Calculated properties

PET-MAD-S 1.6 (machine-learned potential) predicts that Rb2Zn2H4ClF (I4/mmm) has a B0 of 46 GPa.
PET-OMAD-S (machine-learned potential) gives Ga2Pd2ScY (P-3m1) a B0 of 98 GPa.
PBEsol predicts that In6PAs5 (P3m1) has a B0 of 57 GPa.
MACE-MPA-0 (machine-learned potential) gives ZnPdAuMg (F-43m) a B0 of 98 GPa.
rVV10 predicts that Si2TiS3Se3 (P3m1) has a B0 of 41 GPa.
PBEsol predicts that Hf4SiC2S (P-6m2) has a B0 of 179 GPa.
r²SCAN predicts that MgCd3Se2Te2 (Cmm2) has a B0 of 45 GPa.
PBEsol predicts that AlIrMo4Nb2 (Pm) has a B0 of 245 GPa.
SevenNet-l3i5 (machine-learned potential) gives HfPtZn (Cmcm) a B0 of 140 GPa.
SevenNet-l3i5 (machine-learned potential) predicts that IrKSe2 (R3m) has a B0 of 59 GPa.
PBEsol gives Ga2Au2ScCa (P-3m1) a B0 of 78 GPa.
SG4 predicts that AlAuS2 (R-3m) has a B0 of 87 GPa.
HSE06 gives IrGe (P2_13) a B0 of 239 GPa.
r²SCAN predicts that Ag2CuAu3 (C2/m) has a B0 of 136 GPa.
PET-OMat-S+D3(BJ) (machine-learned potential) predicts that PbK2SeTe (P2_1/m) has a B0 of 14 GPa.
PET-OMat-S (machine-learned potential) predicts that BaNaAs (F-43m) has a B0 of 25 GPa.
MACE-MPA-0 (machine-learned potential) gives Ni5CoSc2B4 (Cmmm) a B0 of 200 GPa.
PBEsol predicts that Fe8SbAs3 (I4mm) has a B0 of 146 GPa.
PBEsol gives Ac3KCs2Te6 (C2/m) a B0 of 25 GPa.
PBEsol predicts that ordered HgS0.2Se0.8 (R3m) has a B0 of 53 GPa.
MACE-MPA-0 (machine-learned potential) predicts that Zr4NiGa (I422) has a B0 of 101 GPa.
PBEsol predicts that SnNaH (P2_1/m) has a B0 of 21 GPa.
PBEsol gives CuNbTiHf (P4mm) a B0 of 136 GPa.
SevenNet-0 (machine-learned potential) gives Hf3C2P (P-3m1) a B0 of 179 GPa.